Simulation summary

HSE06 gives monoclinic GePoTe (P2_1/m) (remark: doubtful: it includes the strain energy of another functional's geometry) a formation energy per atom of 0.08 eV per atom.
SCAN predicts that cubic CrIr3 (Pm-3m) (remark: doubtful: it includes the strain energy of another functional's geometry) has a formation energy per atom of -0.30 eV per atom.